* Sc₃ZrN₄ (space group Cmmm): r2SCAN magnetization M 0.00 μB/atom
* CsNiO₂ (space group Cmce): r2SCAN+U average volume per atom 20.4 A^3/atom
* LaLuSc₂Te₆ (space group Cmc2₁): HSE06 calculated band gap 1.18 eV
* SnTa₂MoSe₃S₃ (space group P6₃): HSE06 calculated lowest direct bandgap 1.22 eV
* ZrWRe2N6 (space group R3): HSE06 calculated band gap 0.00 eV
* (113) Zr₉S surface (space group Fddd): r2SCAN surface energy σ 1.46 J/m²
* AlGe (space group Pmma), start: r²SCAN: G0W0 from r2SCAN G0W0 electron lifetime at 2 eV 13.8 fs, G0W0 electron inelastic mean free path at 2 eV 7.8 nm, quasihole lifetime at 2 eV from one-shot GW 13.1 fs, inelastic mean free path (IMFP) of 2 eV holes from G₀W₀ 8.5 nm, G0W0 electron inelastic mean free path at 5 eV 2.1 nm
* Sr₃ScRhO₆ (space group R3̄c): r2SCAN high-frequency dielectric constant ε∞ (r2SCAN) 4.50
* NbBSe (space group P-3m1), spin-orbit: if heavy: phonons alone in r2SCAN, at 300 K phonon contribution to the electrical resistivity at 300 K at the r2SCAN level, with any spin-orbit coupling (SOC) correction included 48.57 uOhm cm, electron λ_mfp (300 K, r2SCAN, any SOC correction applied) 9.7 nm
* Ba₂AgP (space group Fm3̄m): HSE06 magnetization M 0.00 μB/atom
* GaAs, wavelength: 850, thickness: 600, diameter: 5, bias: 1.2, gap: G0W0, bands: hse06: AMSET (on HSE06's bands) electron mobility in the photodiode 6012.0 cm2/V·s, μp in the photodiode 349.8 cm2/V·s
* Li₃CaSbO₅ (space group P1̄): r2SCAN, harmonic min. optical phonon freq. at Γ (DFT-r2SCAN, neg. if imag.) 91 cm^-1, ω_max(Γ) (r2SCAN, no LO-TO splitting) 703 cm^-1, lowest r2SCAN vibrational frequency among modes that double the unit cell (negative for an imaginary mode) -39 cm^-1, phonon ω_min (r2SCAN, negative if imaginary, else 0) -39 cm^-1, highest lattice vibrational frequency from the r2SCAN meta-GGA 762 cm^-1
* SmBiV2W2O12 (space group Pc): r2SCAN+U (remark: without scattering by spins) r2SCAN+U phonon thermal conductivity in the a direction at 300 K from Boltzmann transport theory 4.10 W/(m·K), lattice thermal conductivity along the b axis at 300 K (BTE, r2SCAN+U) 2.61 W/(m·K), lattice thermal conductivity along the c axis at 300 K (BTE, r2SCAN+U) 3.12 W/(m·K), maximum directional κL at 300 K from the r2SCAN+U phonon Boltzmann transport equation 4.11 W/(m·K), directionally averaged isotopically pure lattice thermal conductivity κ_lat at 300 K from the Boltzmann transport equation with r²SCAN+U 3.29 W/(m·K)
* Mn2AlPN4 (space group I-4): r2SCAN enthalpy of formation -0.95 eV/atom
* AgIn₃Sb₂Te₂ (space group P4̄m2): HSEsol enthalpy of formation -0.28 eV/atom
* Sc₂HfSe₆ (space group P3̄1m): r2SCAN+rVV10 magnetization M 0.00 μB/atom